DFT results

[DFT-PBE] +1.5%-strained surface of H3CO–Si–Si–Br dimers: strain and steric energy = 0.08 eV per dimer
[DFT-PBE] surface with H–Si(NH)(O)–O–Si–OH dimers at an applied strain of +2%: strain and steric energy = 0.43 eV per dimer
[DFT-PBE] Si–O–Si(O)(O) dimer capped with hydrogen on the left and fluorine on the right: strain and steric energy = 0.34 eV per dimer, ionisation energy I = 5.66 eV
[DFT-PBE] H3CO-Si(O)(O)-Si-CCH dimer structure at ε = −1%: strain and steric energy = 0.79 eV per dimer, ionisation energy I = 3.72 eV
[DFT-PBE] H-Si(O)(O)-O-Si-F dimer structure at +0.5% strain: strain and steric energy = 0.29 eV per dimer, ionisation energy I = 5.31 eV
[DFT-PBE] H3C–Si(NH)–O–Si(O)–OH dimers at +1.5% strain: strain and steric energy = 1.17 eV per dimer, ionisation energy I = 3.80 eV
[DFT-PBE] surface with H3CO–Si(O)–Si–OCH3 dimers: strain and steric energy = 0.97 eV per dimer, ionisation energy I = 3.89 eV
[DFT-PBE] surface of NC-Si-Si-F dimer units: strain and steric energy = 0.36 eV per dimer